DFT results

DFT-r2SCAN run on AlGa2N2P (space group P3m1) finished: density of states within about 0.4 eV of the Fermi level = 0.049 states/eV per atom
DFT-PBE run on Al2GaO6Sc (space group R3), (11-20) biaxial strain, ε = -0.8% finished: mean electron effective mass = 0.45 electron masses